Calculated properties

| Compound | Space group | Method | Computed E_gap [eV] |
|---|---|---|---|
| rhombohedral Ba₂LaTaO₆ | R3̄ | HSEsol+SOC | 5.07 |
| tetragonal SrNiSn₂Si | I4mm | DFT (r2SCAN) | 0.00 |